DFT results

transition-state theory on rev-vdW-DF2//r2SCAN+rVV10 predicts that the reaction Mo(CO)6 → Mo(CO)5* + CO* at a full inhibitor layer of N,N-dimethylaniline (bound by PhNMe2 → C8H10N* + ½ H2; 2.0 per nm²), less one molecule per cell, on clean Mo(110) surface (10 Pa gas pressure, 1.54 nm² cell) (remark: not checked against measurements; an unconfirmed saddle; with estimated vibrations) has a Arrhenius activation energy of the reaction from the adsorbed state (250 °C) of 0.37 eV, a log10 of the rate constant of the reaction from the adsorbed state in s⁻¹ (250 °C) of 9.5, a log10 of the reverse rate constant in s⁻¹ (250 °C) of 7.2 and a log10 of the forward rate per site in s⁻¹, ignoring the reverse reaction (250 °C) of 4.2.
transition-state theory on optB88-vdW//r2SCAN+rVV10 predicts that the reaction AlEt3 → C6H14Al* + H* (by C-H scission; AlEt3 = triethylaluminium) at a full inhibitor layer of butanethiol (bound by BuSH → C4H9S* + ½ H2; 6.1 per nm²), less one molecule per cell, on clean W(110) surface (10 Pa gas pressure, 1.48 nm² cell) (remark: not checked against measurements; from a constrained structure, not a true saddle; its electronic state is in doubt; the inhibitors move aside, over an unknown barrier; the reference layer relaxed to a lower form; the top may be a constrained point on the way into the layer; with estimated vibrations) has a Arrhenius activation energy of the reaction from the adsorbed state (250 °C) of 1.35 eV and a log10 of the rate constant of the reaction from the adsorbed state in s⁻¹ (250 °C) of -2.9.